DFT results

With DFT-PBE, we obtain for SnZnTeSe in R3m an energy of formation of -0.42 eV per atom.
Calculations on Ca2Br3I in P-6m2 with DFT (LDA) yield an energy of formation of -2.05 eV per atom.
Calculations on CdHgZnS3 in P3m1 with DFT-PBE yield an energy of formation of -0.49 eV per atom.
With WC, we obtain for HfWTa2Si4 in Pm (remark: doubtful: it includes the strain energy of another functional's geometry) an energy of formation of -0.42 eV per atom.
Calculations on In3Ag5O4 in Cmmm with TPSS (remark: doubtful: it includes the strain energy of another functional's geometry) yield an energy of formation of -0.44 eV per atom.
Calculations on Zr3TiS8 in Amm2 with SevenNet-0 (machine-learned potential) yield an energy of formation of -1.29 eV per atom.
With rVV10, we obtain for ZrPdS4 in P2/m an energy of formation of -0.92 eV per atom.
With PET-OMat-S (machine-learned potential), we obtain for Pt2GaBi in Pmmn an energy of formation of -0.43 eV per atom.